Computed values

r²SCAN run on In segregated at the Σ7 (21-30)[0001] symmetric tilt grain boundary in hcp Ru, Ru-site substitution, d = 1.1 Å from the GB plane, GB area per solute 0.61 nm² (remark: this method missed its lab check) finished: segregation energy relative to a substitutional site in bulk Ru (negative = favorable segregation) = -0.93 eV